Calculated properties

compound, case, method, remark, result
tetragonal polymorph of ZrO2 (P42/nmc) with 3.12% of its cation sites taken by Lu and 3.12% by Ta, "σ = 0, single SQS configuration, Zr30LuTaO64", r²SCAN, the same calculation in r2SCAN+rVV10 missed its lab check; functionals disagree widely, "orientationally averaged static dielectric constant, clamped cell 74.7; minimum principal value of the static relative permittivity tensor at fixed strain 19.4; intermediate principal component of the static permittivity tensor (clamped) 92.5; largest principal static dielectric constant at fixed strain 112.2"
tetragonal ZrO2 in P42/nmc with Ge at 6.25% of the cation sites and uncompensated O vacancies at 3.12% of the O sites, "σ = 0, single SQS configuration, Zr30Ge2O62", HSE06, "the same calculation in r2SCAN+rVV10 missed its lab check; the tetragonal cell is distorted, and is tetragonal only on average", "orientationally averaged static dielectric constant, clamped cell 35.5; minimum principal value of the static relative permittivity tensor at fixed strain 19.4; intermediate principal component of the static permittivity tensor (clamped) 39.9; largest principal static dielectric constant at fixed strain 47.3"
tetragonal (P42/nmc) ZrO2 with Mg on 6.25% of the cation sites and compensating vacancies on 3.12% of the O sites, "clamped to the polar phase's (001) plane at 0% biaxial strain, in its own lowest orientation, one quasi-random Zr30Mg2O62 cell", PBEsol, "the same calculation in r2SCAN+rVV10 missed its lab check; the tetragonal cell is distorted, and is tetragonal only on average", "orientationally averaged static dielectric constant, clamped cell 39.0; out-of-plane static permittivity at fixed strain, fourfold axis in plane 44.5; minimum principal value of the static relative permittivity tensor at fixed strain 21.8; intermediate principal component of the static permittivity tensor (clamped) 44.5; largest principal static dielectric constant at fixed strain 50.7"
polar orthorhombic (Pca21) HfO2 with Sr on 3.12% of the cation sites and compensating vacancies on 1.56% of the O sites, "stress-free, one quasi-random Hf31SrO63 cell", r²SCAN+rVV10, -, "orientationally averaged static dielectric constant, clamped cell 21.0; static relative permittivity ε_r along the long axis a at constant strain 18.9; constant-strain static dielectric constant, b-axis component 22.2; static dielectric constant parallel to the polarization axis c at constant strain 22.0"